* TaNb2Al [P4/mmm, tetragonal]: PET-MAD-S 1.6 (machine-learned potential) formation energy -0.16 eV/atom
* Ba3Sn8Bi [P3m1]: hybrid DFT (HSE06) formation energy -0.39 eV/atom
* Ta3Ru3GeSi2 [P-62m]: PET-MAD-S 1.6 (machine-learned potential) formation energy -0.58 eV/atom
* Mg3PtGa3Ge2 [P-62m, hexagonal]: r²SCAN+D3(BJ) formation energy -0.41 eV/atom
* BaMgCu2 [R-3m]: TM (remark: doubtful: it includes the strain energy of another functional's geometry) formation energy 0.06 eV/atom
* Ti6Rh7Al16 [Fm-3m, cubic]: hybrid DFT (HSE06) (remark: doubtful: it includes the strain energy of another functional's geometry) formation energy -0.89 eV/atom
* Ta3AsP2 [P-6m2, hexagonal]: MACE-MPA-0 (machine-learned potential) formation energy -0.74 eV/atom
* Zn4Si4Bi6SbP [P1]: SG4 formation energy 0.22 eV/atom
* Au4CuGa2 [Pbam, orthorhombic]: BEEF-vdW (remark: doubtful: it includes the strain energy of another functional's geometry) formation energy -0.07 eV/atom
* Zr2Ni2Sn [P42/mnm, tetragonal]: SOGGA (remark: doubtful: it includes the strain energy of another functional's geometry) formation energy -0.65 eV/atom
* YSbS3 [P21/m]: DFT (PBEsol) formation energy -1.21 eV/atom
* BaAu2Sn [P63/mmc, hexagonal]: PET-OMat-S (machine-learned potential) formation energy -0.58 eV/atom